Computed values

Calculations on ScTa₄Fe₅(110) (P4/mmm) (8.6-Å-thick slab) with GGA-PBEsol yield an average nearest-neighbor distance ⟨dNN⟩ of 2.488 Å, a film thickness t from the outermost nuclear positions of 6.941 Å and a min. internuclear distance of 2.343 Å. With r2SCAN+rVV10, we obtain for MgCuP (P6₃mc) a theoretical bandgap energy of 0.7 eV. With r2SCAN+D3(BJ), we obtain for a neutral Li interstitial in LiTlCl₄ (C2/m) (periodic cell with 36 atoms) a displacement d_max of the most displaced host atom of 0.675 Å. Calculations on substitutional Pt on the Si site in chalcopyrite MgSiAs₂ (site fraction 1/16) with WC (remark: doubtful: the moment doesn't fit the electron count, so bands are partly filled on this k-mesh) yield a net spin magnetisation per cell of 1.5 μ_B and a largest single-site spin moment (m_max) of 0.404 μ_B. With r²SCAN, we obtain for CaYRh₂(110) (P4/mmm) (7.1-Å-thick slab) a surface formation energy of 1.3 J m⁻². Calculations on Hf₅CN₄ (I4/mmm) with PET-OMAD-S (machine-learned potential) yield a bulk modulus B of 260 GPa. Calculations on substitutional Bi on the Mo site (site 2 of 2) in VMo₂TaS₈ (Pmm2) (site fraction 1/4) with r2SCAN+D3(BJ) yield a unit cell dimension a of 3.312 Å, a cell parameter along the b axis of 12.11 Å, a lattice parameter c of 5.717 Å, a mean dopant-site bond length (CN = 6) of 2.648 Å and a ΔV_atom/V_atom of 5.732 %. Calculations on Y₆BiSe₅(010) (C2/m) (18.4-Å-thick slab) with BEEF-vdW yield an electron work function of 3.1 eV. With MACE-MPA-0 (machine-learned potential), we obtain for FeCo₂Al₈ (Immm) (remark: not the ground state) a volume per atom of 13 Å^3/atom. With r2SCAN+rVV10, we obtain for TaRu₃IrCo₃ (P4̄m2) a density of electronic states g(E) within roughly 0.4 eV on either side of the Fermi level of 1.085 states/eV per atom. With PET-OMat-S+D3(BJ) (machine-learned potential), we obtain for a neutral Se-on-Ga antisite (next to 1 Ga and 3 Se) in Ga2SeS (R3m) (28-atom cell, from the pure elements) a ΔEf of 2.8 eV. Calculations on Mg₇ReP₄N₁₂ (P1) (intermediate pair) with HSE06 (remark: doubtful: two programs disagree under PBEsol) yield a pairwise interaction energy ΔE_int (positive = repulsive) of -2.126 eV. Calculations on neutral Mn on the Te site in MnTe₂S₆ (C2/m) (27-atom cell, chemical potentials of the pure elements) with PET-OMat-S (machine-learned potential) (remark: doubtful: it includes the strain energy of another functional's geometry) yield a ΔEf of -1.8 eV. With GGA-PBEsol, we obtain for an isolated sheet of ordered WSe₁.₅Te₀.₅ (remark: doubtful) an ionisation energy of 5.0 eV. With BEEF-vdW, we obtain for Zn substituting for Ga (next to 1 In, 2 S and 1 Se) in a sheet of In3Ga3SSe5 (1 in 9) (remark: doubtful: it includes the strain energy of another functional's geometry) a substitution energy E_sub of 0.6 eV. With HSE06, we obtain for Ag₃TeS₃F (R3m) a strong-absorption onset (α = 10 μm⁻¹) of 2.958 eV, a 589 nm reflectivity of 17.07 %, a real part of the complex refractive index at 589 nm of 2.408, an imaginary part of the refractive index at 589 nm of 0.000, a real part of the complex refractive index at 193 nm of 2.078 and an imaginary part of the refractive index at 193 nm of 0.939. With r²SCAN, we obtain for Zr₆Al₂InN₃ (Cmcm) a density of 6.256 g/cm^3, an average nearest-neighbor distance ⟨dNN⟩ of 2.452 Å, a unit cell dimension a of 9.771 Å, a cell parameter along the b axis of 5.641 Å, a lattice parameter c of 14.60 Å and an average distance between In and its 12 nearest neighbours of 3.149 Å. Calculations on GaAlS3 (Cmc21) with r2SCAN+D3(BJ) yield a volume per atom of 19 Å^3/atom. With GGA-PBEsol, we obtain for the neutral Cu vacancy (site 4 of 4) in PtPd₂Cu₉ (P4/mmm) (periodic cell with 48 atoms) a density of electronic states g(E) within roughly 0.4 eV on either side of the Fermi level of 0.441 states/eV per atom. With r²SCAN, we obtain for stannite Cu₂CdGeSe₄ (I4̄2m) a strong-absorption onset (α = 10 μm⁻¹) of 1.312 eV, a 589 nm reflectivity of 25.31 %, a real part of the complex refractive index at 589 nm of 2.689, an imaginary part of the refractive index at 589 nm of 0.890, a real part of the complex refractive index at 193 nm of 2.114 and an imaginary part of the refractive index at 193 nm of 1.762. With DD-r2SCANH, we obtain for the neutral Ba vacancy in Ba₂CdSe₂F₂ (P4̄m2) (periodic cell with 28 atoms) a theoretical occupied-unoccupied gap of 0.000 eV. With GGA-PBEsol, we obtain for YPd₃Au₄ (I4/mmm) a formation energy from the elements of -0.4 eV per atom. With MS1, we obtain for substitutional S on the As site in Cu₂HfAs₂ (P3̄m1) (site fraction 1/18) (remark: doubtful: it includes the strain energy of another functional's geometry) a substitution energy E_sub of 0.1 eV. With r²SCAN, we obtain for Mg₂GeO₄ (Fd3̄m) a hole effective mass (harmonic mean over directions) of 0.953 m₀. Calculations on P substituting for Ge in orthorhombic CuGeO3 (Pmma) (1 in 6) with r2SCAN+rVV10 (remark: not the ground state; doubtful) yield a substitution energy E_sub of -1.3 eV. Calculations on AgCdGaTe₃(010) (Cm) (8.9-Å-thick slab) with rMS-RPBEl (remark: doubtful: it includes the strain energy of another functional's geometry) yield a surface formation energy of 0.1 J m⁻². Calculations on an isolated sheet of Hf₂VS₄Se₂ (C2/m) (1L) with r2SCAN+D3(BJ) yield a formation energy from the elements of -1.4 eV per atom. With GGA-PBEsol, we obtain for HfFeGe(001) (P4/nmm) (6.2-Å-thick slab) an ionisation energy of 3.5 eV. Calculations on ordered Pb₂SnTe₁.₅Se₁.₅ (C2/m) with r²SCAN (remark: doubtful) yield a hole effective mass (harmonic mean over directions) of 0.115 m₀. Calculations on ZrCuGa (P6̄m2) with HSE06 yield a theoretical bandgap energy of 0.0 eV. With rev-vdW-DF2, we obtain for La₈Ir₃Te₄Se (R3̄m) a density of electronic states g(E) within roughly 0.4 eV on either side of the Fermi level of 0.675 states/eV per atom. With PET-MAD-S 1.6 (machine-learned potential), we obtain for the (11-20) surface of BaLa2Pt (R-3m) (4.2 Å film) a surface formation energy of 0.7 J m⁻².